Compound  Space group  Case  Theory  Remark  Result  experiment
beta-InSe  -  -1.5% (0001) biaxial strain  PBE+D3(BJ)  -  directional harmonic mean hole mass ⟨1/mh*⟩⁻¹ 0.179 m0; E(ε) − E(0) 3.277 meV/atom; avg. in-plane stress (+ = tension) -1.201 GPa  unstrained InSe (γ, R3m): hole mass 0.17 m_e (along c, photoluminescence)
intermetallic CuRu3  R-3m, No. 166  -  SevenNet-l3i5 (machine-learned potential)  -  E_form 0.2 eV/atom  -
calcite-type InBO3  R-3c, No. 167  -3% (10-10) biaxial strain  mBJ  -  calculated minimum vertical band gap 5.612 eV  -
ordered Al0.75In0.25N  Cm, No. 8  +0.75% [010] uniaxial strain  PET-OMat-S (machine-learned potential)  -  E(ε) − E(0) 0.575 meV/atom; uniaxial stress σ (positive in tension) 2.010 GPa  -
PdTe2 (palladium telluride)  P-3m1, No. 164  under 2 GPa  revPBE  -  electronic DOS in a window of about ±0.2 eV centered on the Fermi energy 0.486 states/eV per atom; avg. Fermi velocity vF 6.680 10⁵ m/s  -
Zn4Hg2Se3Te3  P3m1, No. 156  strained +2.25% in shear between [11-20] and [0001]  DFT (PBEsol)  -  lowest ω_opt(Γ) (< 0 if imaginary) 18.92 cm⁻¹  -
ZnSiPAs  R3m, No. 160  -  PBE+SOC  -  D(EF) 0.255 states/eV per atom; avg. Fermi velocity vF 4.464 10⁵ m/s  -
In4O4SeTe  C2/m, No. 12  -  MACE-MPA-0 (machine-learned potential)  -  E_form -1.2 eV/atom  -
Bi3SbSe3Te3  Pm, No. 6  -  PBE+D3(BJ)  -  lowest ω_opt(Γ) (< 0 if imaginary) 36.20 cm⁻¹  -
gamma-Ge3N4  Fd-3m  +3% uniaxial strain along [001]  DFT (PBEsol)  -  E(ε) − E(0) 7.604 meV/atom; uniaxial stress σ (positive in tension) 8.447 GPa  -
CdPbSTe  Pmm2, No. 25  -  DFT (PBE)  doubtful  electronic DOS in a window of about ±0.2 eV centered on the Fermi energy 0.203 states/eV per atom  -
ordered AlP0.6As0.4  R3m, No. 160  -  GFN1-xTB (tight binding)  without LO-TO splitting  top zone-centre optical mode 426 cm⁻¹  -
HfTi2VO8  Pm  +0.8% uniaxial strain along [100]  DFT (PBEsol)  -  volume per atom 11 Å³/atom  -
PtSTe  P-6m2  -  TPSS  -  calculated bandgap 0.0 eV  -
HfC (hafnium carbide)  P63/mmc, No. 194  starting prototype: NiAs  DFT-LDA  doubtful: it includes the strain energy of another functional's geometry  E_form -0.5 eV/atom  HfC (Fm-3m): formation enthalpy -52.3 kcal/mol (298 K)
TeMoO6  -  2D sheet, in-plane εxx = εyy = +3%  DFT (PBEsol)  doubtful  work function φ 7.7 eV  -